First-principles data

bare Ru(0001) surface, reacted SiI4 (split into Si (on Ru) and 4 × I (on Ru)), coverage 0.99 × 10¹⁴ cm⁻² / r²SCAN on r²SCAN+rVV10 geometries (remark: other products may be lower) / Φ (with adsorbate): 4.25 eV